crystal	system	functional	remark	Zn 1s BE shift (initial state only) vs. mean Zn BE of the defect-free film [eV]	initial-state Zn 1s core-level binding energy shift relative to the same atom in the defect-free structure [eV]
amorphous InGaZnO4	Zn atom (neighbours O at 1.91, 2.01, 2.07 and 2.34 Å; nearest metal Ga at 2.98 Å; 2.04 Å from the defect) at an O vacancy (charge +2; the missing O was bonded to 1 In, 1 Ga and 1 Zn; nearest metals Zn at 2.0 Å, Ga at 2.3 Å, In at 2.5 Å, Ga at 3.1 Å and Ga at 3.3 Å)	DFT-r2SCAN	not checked against measurements; a learned potential made the glass; without the cell's charged background, about 0.2 eV higher per unit of positive charge; with the core hole its sign may differ	0.77	1.27